DFT results

formula & space group & method & result \\
\hline
Cr8Ni & I4/mmm & PET-OMat-S (machine-learned potential) & arithmetic mean of the Voigt and Reuss shear moduli 51.46 GPa; polycrystalline Young's modulus (Hill) 142.7 GPa; stiffness matrix element C11 322.6 GPa; stiffness matrix element C12 152.8 GPa; stiffness matrix element C13 144.1 GPa; stiffness matrix element C33 359.8 GPa \\
rhombohedral hafnium diselenide & R$\bar{3}$m & r²SCAN+D3(BJ) & stiffness matrix element C33 34.50 GPa; stiffness matrix element C44 4.43 GPa; Poisson's ratio (Voigt–Reuss–Hill average) 0.270 \\
Hf6Zn4InPb & I4/mmm & DFT-r2SCAN & theoretical electronic band gap 0.0 eV \\
FePd6Ir & P4/mmm & MACE-MPA-0 (machine-learned potential) & arithmetic mean of the Voigt and Reuss shear moduli 79.65 GPa; polycrystalline Young's modulus (Hill) 209.4 GPa; stiffness matrix element C11 250.6 GPa; stiffness matrix element C12 163.0 GPa; stiffness matrix element C13 153.3 GPa; stiffness matrix element C33 253.7 GPa \\